Simulation summary

Task: estimate the GGA-PBEsol result for CdFeTe2 [P-4m2, tetragonal] (remark: doubtful).
Answer: mean density of states in a window of roughly ±0.4 eV centred on EF 0.722 states/eV per atom

Task: estimate the GFN1-xTB (tight binding) result for PbSi2N4 [Cc, monoclinic].
Answer: electron effective mass 0.48 m0

Q: What does r²SCAN give for GeSiO4 [P321, trigonal] (biaxial ε∥ = +2%, (0001) plane)?
A: The electron effective mass is 0.58 m0.

Task: estimate the GGA-PBE result for Hf4SO7 [P1, triclinic] (+1% axial strain in the [010] direction).
Answer: hole eff. mass (directional harmonic avg.) 1.536 m0